Computed values

| crystal | symmetry | case | functional | remark | result |
|---|---|---|---|---|---|
| La2Rh2In3 | C2/m | (100) surface, 14.1 Å film | r2SCAN | - | average nearest-neighbor distance 2.672 angstrom; film thickness measured between the outermost atomic centers 12.47 angstrom; shortest interatomic distance 2.481 angstrom |
| In2PdRh3Y2 | P3m1, trigonal | neutral yttrium-on-indium antisite defect (next to 6 Rh), 32-atom cell, from the pure elements | r²SCAN+SOC | - | E_f -0.31 eV |
| ZnSr2NSb | P2_1/m, monoclinic | aluminum on the zinc site, 1 in 8 | PBEsol | doubtful | substitution energy E_sub 0.08 eV |
| Sn3S2Se4 | - | neutral Sn vacancy (next to 1 S and 5 Se) in a sheet, 27-atom cell, from the pure elements | MACE-MPA-0 (machine-learned potential) | - | E_f 2.37 eV |
| AgAu3 | Pmm2, orthorhombic | neutral gold-on-silver antisite defect, 32-atom cell, Ag-rich | SCAN | doubtful: it includes the strain energy of another functional's geometry | E_f 0.23 eV |
| YSbO3 | R3m, rhombohedral | - | PBEsol | - | conduction-band effective mass 0.68 m_0 |
| Cu2InAlTe4 | I-42m | (100) surface, 12.2 Å film | WC | - | conduction band minimum below the vacuum level 3.65 eV |
| Rh3Ir | Pm-3m, cubic | (111) surface, 10.9 Å film | HSE12s | - | average DOS within approximately ±0.2 eV of the Fermi level 0.968 states/eV per atom |
| HfTi2N2 | Immm | - | PET-OMAD-S (machine-learned potential) | - | bulk modulus B0 192 GPa |
| Ga4Al2Pd3Ru3 | C2/m, monoclinic | - | PET-OMAD-S (machine-learned potential) | - | Voigt–Reuss–Hill shear modulus 77.59 GPa; modulus of elasticity (Hill average) 203.0 GPa; highest Gamma-point phonon wavenumber of the calculated cell 321.7 1/cm; energy relative to the composition-weighted average of RuPdGa2 and RuPdAl2 in their P4/mmm forms -1.942 meV atom⁻¹; Poisson's ratio (Voigt–Reuss–Hill average) 0.308; polycrystalline longitudinal sound velocity 5.379 km/s |
| PdBr3 | C2/m | sheet, 3 layers | HSE06+D3(BJ) | - | computed VBM–CBM gap 0.00 eV |
| Co5Se8 | I-4m2 | neutral Se interstitial, 26-atom cell | r2SCAN | - | average DOS within approximately ±0.4 eV of the Fermi level 0.496 states/eV per atom |
| CrV5 | Cmmm, orthorhombic | (100) surface, 8.3 Å film | r2SCAN | - | computed VBM–CBM gap 0.00 eV |
| BiLiCs2 | Cmcm, orthorhombic | arsenic on the bismuth site, 1 in 8 | r2SCAN | - | substitution energy E_sub 0.03 eV |
| ordered Ir3In0.5Al0.5 | P4/mmm, tetragonal | gold on the iridium site (next to 4 In and 8 Ir), 1 in 24 | HSE06 | - | average DOS within approximately ±0.4 eV of the Fermi level 0.708 states/eV per atom |
| Ga4PdPt3Y2 | C222, orthorhombic | germanium on the gallium site (site 2 of 3), 1 in 12 | rMS-RPBEl | doubtful: it includes the strain energy of another functional's geometry | substitution energy E_sub 0.11 eV |
| PtMo12Ge3 | Pmmm, orthorhombic | - | mTASK | - | average DOS within approximately ±0.4 eV of the Fermi level 0.469 states/eV per atom |
| rock-salt InP | Fm-3m | Ag substituting for In, 6.25% Ag | r2SCAN | - | average DOS within approximately ±0.4 eV of the Fermi level 0.423 states/eV per atom |
| In3Co4Mn | C2/m, monoclinic | - | r2SCAN | - | cell length a 7.473 angstrom; lattice parameter b 4.316 angstrom; unit-cell parameter c 7.511 angstrom; calculated density 9.225 g cm⁻³; average nearest-neighbor distance 2.598 angstrom; average bond length from In to its 8 closest atoms 2.652 angstrom |
| Mn2TiCrTe6 | R3 | Bi substituting for Mn (next to 6 Te and 1 Ti), 1 in 8 | PBEsol+DMFT | - | max. long-lived d moment (PM state) 3.566 μB; max. instantaneous d moment 3.714 μB |
| ScV2B6 | P6/mmm | (10-10) surface, 9.1 Å film | PBEsol | - | specific surface energy 4.29 J m⁻² |
| MoNbSe4 | - | neutral niobium vacancy defect in a sheet, 36-atom cell, from the pure elements | r2SCAN | - | E_f 5.60 eV |
| TiCeGe | P4/nmm, tetragonal | (100) surface, 10.0 Å film | PBEsol | - | average DOS within approximately ±0.2 eV of the Fermi level 2.483 states/eV per atom; spin polarization near EF 46.59 %; largest single-site spin moment (m_max) 0.890 μB |
| ordered Hg0.5Zn0.5Se0.25Te0.75 | P-4m2, tetragonal | vanadium on the zinc site, 1 in 8 | LDA | doubtful: it includes the strain energy of another functional's geometry | substitution energy E_sub 1.43 eV |